First-principles data

| crystal | symmetry | case | theory | remark | surface formation energy [J/m²] | measured |
|---|---|---|---|---|---|---|
| AlAs2Ga3Sb2 (11-20) | No. 156 | 8.4 Å film | PBE | - | 0.39 | - |
| PbSSeSn (11-20) | No. 160 | 4.3 Å film | PET-OMat-S (machine-learned potential) | - | 0.13 | - |
| TiMoSi2 | P-6m2 | (010) surface, 5.8 Å film | LDA | doubtful: it includes the strain energy of another functional's geometry | 2.34 | - |
| bcc vanadium (110) | - | 6.4 Å film | PBE | - | 2.41 | V (bcc, Im-3m): mean surface energy = 2.5 J/m² |
| MgHgSe2 (magnesium mercury selenide) | No. 160 | (11-20) surface plane, 10.7 Å film | rVV10 | doubtful: it includes the strain energy of another functional's geometry | 0.45 | - |
| barium zinc oxysulfide (100) | No. 63 | 7.8 Å film | SevenNet-l3i5 (machine-learned potential) | - | 0.53 | - |
| intermetallic TiRuNiAl (110) | No. 99 | 6.5 Å film | LDA | doubtful: it includes the strain energy of another functional's geometry | 2.41 | - |
| wilkmanite (trinickel tetraselenide) | - | (001) surface plane, 10.5 Å film | PW91 | - | 0.98 | - |
| Ti3CN2 | P-3m1 | (10-10) surface, 5.2 Å film | PBEsol | - | 3.40 | - |
| Br2Cl3Cs3IRb3 (010) | No. 35 | 8.7 Å film | SevenNet-0 (machine-learned potential) | - | 0.12 | - |
| intermetallic FePtNi2 (110) | No. 47 | 6.3 Å film | LDA | doubtful: it includes the strain energy of another functional's geometry | 2.27 | - |
| intermetallic ZrCrRu2 (110) | No. 123 | 6.7 Å film | RPBE | doubtful: it includes the strain energy of another functional's geometry | 1.95 | - |
| indium antimonide (010) | No. 59 | 9.1 Å film | r²SCAN+D3(BJ) | doubtful: it includes the strain energy of another functional's geometry | 0.54 | - |
| HfTi3 | Imm2 | (100) surface, 4.5 Å film | PBE | doubtful: it includes the strain energy of another functional's geometry | 1.94 | - |
| intermetallic LiAg2Cd (110) | No. 225 | 6.9 Å film | r²SCAN+D4 | doubtful: it includes the strain energy of another functional's geometry | 0.97 | - |
| intermetallic MoRe (10-10) | No. 166 | 6.4 Å film | PBEsol | doubtful: it includes the strain energy of another functional's geometry | 3.47 | - |
| TaNbFe4Al2 | R-3m | (11-20) surface, 4.2 Å film | PBEsol | doubtful: it includes the strain energy of another functional's geometry | 2.83 | - |
| Al2PAs | Pmn21 | (110) surface, 6.8 Å film | PBEsol | - | 0.77 | - |
| Zr2AlN (zirconium aluminum nitride) | No. 194 | (10-10) surface plane, 5.6 Å film | r2SCAN | doubtful: it includes the strain energy of another functional's geometry | 2.07 | - |
| intermetallic Ag3Al4 (100) | No. 12 | 11.4 Å film | MACE-MPA-0 (machine-learned potential) | - | 0.83 | - |
| intermetallic RuCuAl4 (100) | No. 129 | 6.2 Å film | r²SCAN+SOC | doubtful: it includes the strain energy of another functional's geometry | 1.46 | - |
| ruthenium diselenide (100) | No. 58 | 9.8 Å film | PBE | - | 1.45 | - |
| Ge2BiSbTe5 | Cm | (010) surface, 6.1 Å film | LDA | doubtful: it includes the strain energy of another functional's geometry | 0.21 | - |
| In5P2As3 | R3m | (11-20) surface, 6.5 Å film | PBE | - | 0.52 | - |
| Li2MnO2 (lithium manganese oxide) | No. 164 | (0001) surface plane, 5.2 Å film | PBEsol | - | 0.48 | - |
| BrClNa2 (10-10) | No. 166 | 10.8 Å film | PBE | - | 0.40 | - |
| zinc-blende cadmium sulfide (110) | No. 216 | 18.7 Å film | RPBE | doubtful: it includes the strain energy of another functional's geometry | 0.26 | - |
| TiTaAl4 | Amm2 | (010) surface, 3.9 Å film | LDA | - | 2.07 | - |
| tin dioxide (100) | No. 87 | 16.0 Å film | rigid-ion Morse (force field) | - | 1.27 | - |
| FeTeS | Pmn21 | (100) surface, 5.4 Å film | revTPSS | doubtful: it includes the strain energy of another functional's geometry | 1.21 | - |
| intermetallic CoCuAl2 (110) | No. 123 | 8.1 Å film | PBEsol | - | 1.78 | - |
| NiO | Fm-3m | (110) surface, 7.3 Å film | SevenNet-0 (machine-learned potential) | - | 2.03 | - |